First-principles data

r2SCAN+rVV10 gives Y(SH)2I (P21/m) a ΔEf of -1.14 eV atom⁻¹.